{"compound": "Mg2SnGeO4", "space_group": "Pm", "method": "PBE", "remark": "doubtful: the cell and its end members may not have kept one structure", "energy relative to the composition-weighted average of MgSnO2 and MgGeO2 in their P21/m forms [meV per atom]": 14.87}